Computed values

When the Bi_Ac defect in Rb₃Ac₂BiS₆ [C2/m] is calculated with DD-RSH-CAM, the trap level E_t − E_v (0/4−) is 3.27 eV and the trap depth E_c − E_t (0/4−) is 1.07 eV.
We ran r2SCAN with HSE06 band edges on the F_O defect in SrCuSbOSe₂ [P2₁/m] (in the growth that favours it most) and found that its defect formation energy E^f for a mid-gap Fermi level is 1.17 eV.
We ran RPA+ on HSE06's orbitals on In diffusing interstitially in α-quartz GeO₂ (q=+3) (remark: this method missed its lab check) and found that its migration energy along the [0 0 1] direction is 0.42 eV.
We ran DFT-r2SCAN on a (101)-oriented ThCr2Si2-type PuCo₂Si₂ surface (top layer a half-occupied layer of Pu, then Co) and found that its γ_surf is 2.07 J/m^2.
We ran r2SCAN with HSE06 band edges on the V_F defect in L-Mg₂NF and found that its trap level E_t − E_v (1+/0) is 2.29 eV, its donor ionization energy (1+/0) is 1.31 eV, its acceptor ionization energy (0/1−) is 3.17 eV and its trap depth E_c − E_t (0/1−) is 0.43 eV.
When a (001)-oriented TiMoN₂ surface [Pmmn] (top layer Mo, then 2 N) is calculated with DFT-r2SCAN, the mean in-plane tensile surface stress is 3.5 N/m.
We ran r2SCAN with HSE06 band edges on the V_N defect in Zn₂GeSiN₄ [I-4] and found that its PL FWHM (300 K, hole capture, initial charge 0) is 0.52 eV.
When a (103)-oriented Cu₂MgSiSe₄ surface [I-42m] (top layer Se, then Si, from the bulk band edges) is calculated with DFT-r2SCAN, the IP is 5.22 eV.